First-principles data

Within DFT-r2SCAN, CHfMgNb (P2/m) (1 + 1 superlattice) is found to have a mean distance from Hf to its 3 nearest neighbours of 2.244 Å and a mean distance from Nb to its 3 nearest neighbours of 2.194 Å.
Within DFT-r2SCAN, HfInNZr (P2/m) (1 + 1 superlattice) is found to have a mean distance from Hf to its 3 nearest neighbours of 2.241 Å and a mean distance from Zr to its 3 nearest neighbours of 2.272 Å.